{"compound": "lead metastannate (PbSnO3)", "space_group": "Cmcm, No. 63", "system": "neutral Pb-on-Sn antisite (PbSn), 30-atom supercell, referenced to the pure elements", "method": "PBE+D3(BJ)", "defect formation energy [eV]": 2.42}
{"compound": "ordered Ga0.25In0.75N", "space_group": "P-43m, No. 215", "system": "neutral native In interstitial (In(i)), 32-atom supercell, referenced to the pure elements", "method": "PBE+D3(BJ)", "remark": "doubtful: it includes the strain energy of another functional's geometry", "defect formation energy [eV]": 5.26}
{"compound": "ordered In0.5Al0.5N", "space_group": "P3m1, No. 156", "system": "neutral N monovacancy (VN) (next to 1 Al and 3 In), 36-atom supercell, referenced to the pure elements", "method": "optB88-vdW", "remark": "doubtful: it includes the strain energy of another functional's geometry", "defect formation energy [eV]": 2.01}
{"compound": "gallium(III) antimonide (GaSb)", "space_group": "I-4m2, No. 119", "system": "neutral Ga monovacancy (VGa), +3% biaxial (001) strain, 32-atom supercell, Ga-rich conditions", "method": "GGA-PBEsol", "defect formation energy [eV]": 2.23}
{"compound": "Sc4Ir7Si6", "space_group": "Im-3m, No. 229", "system": "neutral Sc monovacancy (VSc), 34-atom supercell, referenced to the pure elements", "method": "r²SCAN", "defect formation energy [eV]": 4.58}
{"compound": "BiSbTe3", "space_group": "P1, No. 1", "system": "neutral Bi monovacancy (VBi) (site 1 of 3), 30-atom supercell, referenced to the pure elements", "method": "PET-MAD-S 1.6+D3(BJ) (machine-learned potential)", "defect formation energy [eV]": 1.82}
{"compound": "Ti3Pt2Pd3Si8", "space_group": "Pm, No. 6", "system": "neutral Pt monovacancy (VPt) (11-fold site), 32-atom supercell, referenced to the pure elements", "method": "r²SCAN", "remark": "doubtful: it includes the strain energy of another functional's geometry", "defect formation energy [eV]": 2.26}
{"compound": "Sb4Se3Te3", "space_group": "P-1", "system": "neutral Sb vacancy (next to 2 Se and 4 Te), 30-atom cell, from the pure elements", "method": "r²SCAN+D3(BJ)", "remark": "doubtful", "defect formation energy [eV]": 1.45}